Simulation summary

Q: What does r2SCAN+rVV10 give for La₇Bi₂SbN₂ (No. 139)?
A: The unscreened plasma energy of free electrons is 3.21 eV, the least unscreened plasma energy over polarisations is 1.35 eV, the lowest plasmon is 11.06 eV, the sunlight absorbed by an opaque piece is 54 %, the daylight through a 10 nm film is 46 % and the width of hyperbolic range is 0.00 eV.

Q: What does r2SCAN give for CaAg₂Ga₂ (No. 139)?
A: The states at the Fermi level is 0.48 per eV per atom.

Task: estimate the r2SCAN result for Ni₃PdPt₁₂ (No. 123).
Answer: states at the Fermi level per eV per atom of its element (Ni 3d) 1.81, states at the Fermi level per eV per atom of its element (Pd 4d) 0.99 and states at the Fermi level per eV per atom of its element (Pt 5d) 1.09

Q: What does r2SCAN+rVV10 give for LaCuSb₂ (No. 129)?
A: The mean interband ε2 from 800 to 2500 nm is 15.

Q: What does r2SCAN give for Y₆Ni₂In (No. 71)?
A: The nearest neighbours (Ni–Ni) is 2.45 Å, the nearest neighbours (Y–Ni) is 2.74 Å and the nearest neighbours (Y–In) is 3.06 Å.

Q: What does r2SCAN+rVV10 shifted to the HSE06 gap give for SrAg2PuCl8 (P-1)?
A: The refractive index at 589 nm (at 42° from b) is 1.03, the refractive index at 589 nm (nearly perpendicular to the ab plane) is 1.89 and the refractive index at 589 nm (at 40° from a) is 2.76.

Q: What does r2SCAN give for Y₃ScSn₂ (No. 72)?
A: The volume is 27.8 Å³/atom.

Task: estimate the r2SCAN+rVV10 result for Ba₂Mn₂Sb₂O (No. 194).
Answer: shear modulus 30.3 GPa, Young's modulus 75.5 GPa, Poisson ratio 0.24, density 5.64 g/cm³, hydrostatic bulk modulus 48.9 GPa and universal anisotropy index 0.20

Q: What does r2SCAN give for Na7O2At3 (I4/mmm)?
A: The nearest neighbours (Na–O) is 2.26 Å and the nearest neighbours (Na–At) is 3.34 Å.

Task: estimate the r2SCAN result for LaCoNiAs₂ (No. 129).
Answer: nearest neighbours (Co–As) 2.35 Å, nearest neighbours (Ni–As) 2.46 Å and nearest neighbours (La–Ni) 3.16 Å

Q: What does r2SCAN give for Hf₃CoIn (No. 11)?
A: The colour CIELAB (L*) is 77, the colour CIELAB (a*) is 2, the colour CIELAB (b*) is -1 and the colour CIELAB (C*) is 2.

Task: estimate the r2SCAN result for Cu3SnS4 (I-42m).
Answer: absorption of a small sphere in water (400 to 700 nm) 10 μm²/μm³ and absorption of a small sphere in water (700 to 1350 nm) 15 μm²/μm³

Task: estimate the r2SCAN result for Pr₂Zn₃Ge₆ (No. 63).
Answer: elastic constant (C11) 150 GPa, elastic constant (C12) 45.8 GPa, elastic constant (C13) 43.3 GPa, elastic constant (C22) 150 GPa, elastic constant (C23) 47.0 GPa and elastic constant (C33) 152 GPa

Task: estimate the r2SCAN result for La₂Pd₆P₃ (No. 189).
Answer: unscreened plasma energy of free electrons 2.85 eV, least unscreened plasma energy over polarisations 2.67 eV, lowest plasmon 7.21 eV, sunlight absorbed by an opaque piece 46 %, daylight through a 10 nm film 24 % and width of hyperbolic range 0.00 eV

Q: What does r2SCAN give for Ba₂RhAu (No. 38)?
A: The elastic constant (C44) is 16.6 GPa, the elastic constant (C55) is 15.3 GPa and the elastic constant (C66) is 14.9 GPa.

Q: What does r2SCAN give for VMnFeIr (No. 216)?
A: The interband ε2 (0.5 eV) is 68, the interband ε2 (0.75 eV) is 66, the interband ε2 (1 eV) is 60, the interband ε2 (1.25 eV) is 65, the interband ε2 (1.5 eV) is 44 and the interband ε2 (2 eV) is 37.

Q: What does r2SCAN give for ZrTiAuIn (No. 99)?
A: The interband ε2 (3 eV) is 14 and the interband ε2 (5 eV) is 13.

Task: estimate the r2SCAN result for Sr3Rh2Ge7 (Cmmm).
Answer: electrons per atom (filled shells, Rh 4d) 8.4, band centre from the Fermi level (filled shells, Rh 4d) -2.88 eV, electrons per atom (filled shells, Ge 4s) 1.6, band centre from the Fermi level (filled shells, Ge 4s) -8.32 eV, electrons per atom (filled shells, Ge 4p) 2.9 and band centre from the Fermi level (filled shells, Ge 4p) -2.64 eV

Q: What does r2SCAN give for HfMnPt6 (P4/mmm)?
A: The nearest neighbours (Mn–Pt) is 2.78 Å, the nearest neighbours (Pt–Pt) is 2.78 Å and the nearest neighbours (Hf–Pt) is 2.81 Å.

Q: What does r2SCAN+U give for Cu₂NiMn₃(PO₄)₆ (No. 1)?
A: The distance to the next valence band of its spin is 0.16 eV.

Task: estimate the r2SCAN result for FeAsSe (No. 4).
Answer: elastic constant (C11) 289 GPa, elastic constant (C12) 49.9 GPa, elastic constant (C13) 59.9 GPa, elastic constant (C22) 326 GPa, elastic constant (C23) 46.8 GPa and elastic constant (C33) 287 GPa

Q: What does HSE06 give for Ni₉Sn₂Ge (No. 123)?
A: The sizes of the largest moments within atomic spheres (Ni) is 0.79 μB.

Task: estimate the r2SCAN result for RaGa₂O₄ (No. 182).
Answer: volume 16.5 Å³/atom

Task: estimate the r2SCAN result for MnZn₃Ga (No. 15).
Answer: states at the Fermi level 0.37 per eV per atom